DFT results

crystal & space group & case & method & remark & result & measured \\
\hline
Cu$_{11}$MgHg$_{6}$Sn$_{5}$BTe$_{24}$ & P1, no. 1 & - & HSEsol & - & ρ 6.70 g cm⁻³ & - \\
Hf$_{2}$ZrO$_{6}$ & P4$_{2}$/nmc, no. 137 & - & HSE06 hybrid DFT & without LO-TO splitting & highest Γ-point phonon frequency 674 cm^-1 & - \\
Fe$_{7}$AlB$_{6}$ & Pmma, no. 51 & - & r2SCAN meta-GGA & - & calculated bandgap energy 0.00 eV & - \\
Cd$_{2}$Sn$_{2}$TeI$_{6}$ & P$\bar{3}$m1, no. 164 & - & r2SCAN+rVV10 & - & total magnetic moment per atom 0.00 Bohr magnetons per atom & - \\
ZrMn2Fe4Sn6 & Cmmm & - & r2SCAN meta-GGA & - & ρ 8.29 g cm⁻³; E$_{compound}$ − E$_{competing}$ phases 21 meV atom⁻¹; cohesion energy 3.97 eV/atom; Fermi-level density of states 0.46 per eV per atom & - \\
CaTi$_{2}$O$_{4}$ & Cmcm, no. 63 & neutral Ti vacancy & r2SCAN+U & - & ΔM$_{tot}$ per vacancy 0.00 μ_B & - \\
Ni4Co4Ga3O16 & P-4m2 & - & r2SCAN meta-GGA & - & ρ 5.89 g cm⁻³; E$_{compound}$ − E$_{competing}$ phases 31 meV atom⁻¹; cohesion energy 4.82 eV/atom; Fermi-level density of states 0.22 per eV per atom & - \\
Cs$_{3}$BiO$_{4}$ & Pnma, no. 62 & - & r2SCAN+rVV10 & - & mean atomic volume 25.9 Å3/atom & - \\
Tl$_{2}$S & P6$_{3}$/mmc, no. 194 & - & r2SCAN+rVV10 & - & calculated bandgap energy 0.28 eV & Tl2S (R-3): band gap = 1.2 eV \\
BaCaSc$_{2}$O$_{5}$ & P4/mmm, no. 123 & (201) surface & r2SCAN meta-GGA & - & surface energy per unit area 1.11 J m-2 & - \\
ZnBeAlPN4 & Pna21 & - & DD-r2SCANH with spin-orbit coupling & - & calculated bandgap energy 6.68 eV & - \\
TlCuZn$_{12}$S$_{14}$ & P1, no. 1 & (1$\bar{1}$1) surface & r2SCAN meta-GGA & may be polar & surface energy per unit area 0.62 J m-2 & - \\
LiIr$_{4}$Bi$_{12}$ & Im$\bar{3}$, no. 204 & - & r2SCAN+rVV10 & - & total magnetic moment per atom 0.00 Bohr magnetons per atom & - \\
Ba$_{2}$Sr(O$_{2}$)$_{3}$ & C2/m, no. 12 & - & r2SCAN meta-GGA & - & mean atomic volume 15.7 Å3/atom & - \\
MnCo$_{2}$Pt$_{3}$ & Cmmm, no. 65 & - & r2SCAN meta-GGA & - & compression modulus 196 GPa & - \\
Mg$_{5}$PtV$_{12}$O$_{36}$ & C2/m, no. 12 & (100) surface & r2SCAN meta-GGA & - & surface energy per unit area 0.62 J m-2 & - \\